1. Hf3TaSe8 in P2/m, 2D form, 1 layer: HSE06+D3(BJ) calculated band gap 0.00 eV
2. RhAuSn2 in P-3m1: r²SCAN+rVV10 calculated band gap 0.00 eV
3. GaIn2N3 in Cc: evGW@r²SCAN calculated band gap 0.71 eV
4. hedyphane (Ca2Pb3As3O12Cl): GW (G0W0@r²SCAN) calculated band gap 5.22 eV